DFT results

1. Li3MgSc4Pt4 [P-1]: r2SCAN meta-GGA average bond length from Li to its 12 closest atoms 2.887 angstrom
2. NaLi3H4Se4 [C2]: r2SCAN meta-GGA average bond length from Li to its 12 closest atoms 3.120 angstrom, average bond length from Na to its 12 closest atoms 3.119 angstrom